compound & space group & case & method & formation energy [eV per atom] \\
\hline
Cu$_{2}$HgGe$_{0.467}$Sn$_{0.533}$S$_{4}$ & I-42m & random solid solution & r2SCAN & -0.38 \\